Calculated properties

Calculations on a (0001) film of CaMg2Sb2 (about 8 Å thick, with Zn for the outermost Mg) with HSE06@PBE yield an electron affinity of 4.5 eV.

With SevenNet-l3i5 (machine-learned potential), we obtain for a neutral O vacancy (next to 1 Ge and 2 Sn) in SnGeO4 (space group Cmmm) (24-atom cell, from the pure elements) a defect formation energy of 3.9 eV.